Computed values

tetragonal Pd12MnHf3 (P4/mmm), +1.5% shear strain between [001] and [110] by MACE-MPA-0 (machine-learned potential) => strain-induced change in total energy 1.165 meV per atom, σ_shear 1.552 GPa
Bi2Se2Te (R3m), +3% biaxial strain in the (0001) plane, other dimensions held by CHGNet 0.3.0+D3(BJ) (machine-learned potential) (remark: doubtful: it relaxed to a cell whose proportions differ from the given one's by over 8%) => strain-induced change in total energy 11.86 meV per atom, average in-plane stress (σxx + σyy)/2 (tensile > 0) 1.788 GPa
monoclinic LiH3O2 (C2/m), -0.75% biaxial strain in the (001) plane by LDA => strain-induced change in total energy 0.164 meV per atom, average in-plane stress (σxx + σyy)/2 (tensile > 0) -0.485 GPa
Fe6Co2Pt3Ni (Amm2), +1.5% biaxial strain in the (100) plane by PBEsol (remark: doubtful) => strain-induced change in total energy 2.787 meV per atom
rhombohedral Ga4CdAs4Se (R3m), +3% uniaxial strain along [11-20], other dimensions held by CHGNet 0.3.0+D3(BJ) (machine-learned potential) => strain-induced change in total energy 3.137 meV per atom, applied uniaxial stress (σ > 0 for tension) 1.349 GPa
monoclinic RuLa2LiO6 (C2/m), -1.2% biaxial strain in the (001) plane by SevenNet-l3i5 (machine-learned potential) => strain-induced change in total energy 2.030 meV per atom, average in-plane stress (σxx + σyy)/2 (tensile > 0) -2.186 GPa
Hf6NO (P-3), +2% biaxial strain in the (0001) plane by r2SCAN (remark: doubtful) => strain-induced change in total energy 12.91 meV per atom
LuF3 (Pm-3m), +2.4% uniaxial strain along [001] by WC => strain-induced change in total energy 7.155 meV per atom, applied uniaxial stress (σ > 0 for tension) 4.929 GPa